[transition-state theory on r2SCAN+rVV10 (no better than guessing on published processes)] clean Mo(110) vs. amorphous SiO2 with 4.1 OH/nm², initial uptake of bis(ethylbenzene)molybdenum after the inhibitor 3-hexyne (100 Pa; a layer with a one-molecule gap in each cell wherever it stays), precursor at 10 Pa (remark: this method missed its lab check on sticking probabilities; first steps on ideal surfaces, not a film's selectivity; one patch of a glass that a learned potential made; the limits are for a further step that takes 1 s or no time; the slab has a lower form; this approach missed its lab check on selectivity; uptake on Mo(110) is rough; uptake on SiO2 is rough): lower bound on log10 of the ratio of uptake rates, Mo(110) to SiO2, at 150 °C = 3.3, lower bound on log10 of the ratio of uptake rates, Mo(110) to SiO2, at 250 °C = 2.6, lower bound on log10 of the ratio of uptake rates, Mo(110) to SiO2, at 350 °C = 2.2, upper limit of log10 of the uptake rate on Mo(110) over that on SiO2 at 150 °C = 4.8, upper limit of log10 of the uptake rate on Mo(110) over that on SiO2 at 250 °C = 6.5, upper limit of log10 of the uptake rate on Mo(110) over that on SiO2 at 350 °C = 7.6